Calculated properties

[r²SCAN+rVV10] Cu2MoS4 [P-42m, #111]: net magnetic moment μ = 0.0 μB/atom
[r2SCAN meta-GGA] TlSn2SbS4 [Cm]: net magnetic moment μ = 0.0 μB/atom
[r2SCAN meta-GGA] TeSe2 [C2, #5]: net magnetic moment μ = 0.0 μB/atom
[r2SCAN meta-GGA] NaAsP2Se6 [R3]: net magnetic moment μ = 0.0 μB/atom
[r2SCAN meta-GGA] RbNbWO6 [Imma, #74]: net magnetic moment μ = 0.0 μB/atom
[r²SCAN+D4] BiZrCl6 [I4/m]: net magnetic moment μ = 0.0 μB/atom
[r2SCAN meta-GGA] double perovskite Rb2NaInF6: net magnetic moment μ = 0.0 μB/atom
[r2SCAN meta-GGA] YSF [P-62m, #189]: net magnetic moment μ = 0.0 μB/atom
[DFT (PBEsol)] V3Re3OsSi [R-3m, #166]: net magnetic moment μ = 0.0 μB/atom
[r2SCAN meta-GGA] Mg2IrH7 [Fm-3m, #225]: net magnetic moment μ = 0.0 μB/atom
[HSE06 hybrid DFT] LiAcAsH [P-6m2, #187]: net magnetic moment μ = 0.0 μB/atom
[r²SCAN+rVV10] RbMg4Bi2Te [P4/mmm, #123]: net magnetic moment μ = 0.0 μB/atom